First-principles data

## isolated neutral Ti–Mo atom pair, lowest-lying state found, measured from the free-atom dissociation limit
scalar-relativistic r2SCAN results
remark: not checked against measurements; r2SCAN's free Ti atom has a configuration that isn't the lowest in CCSD(T)
V(r = 1.5 Å): 3.775 eV
V(r = 1.6 Å): 0.537 eV
V(r = 1.8 Å): -1.570 eV
V(r = 2 Å): -1.968 eV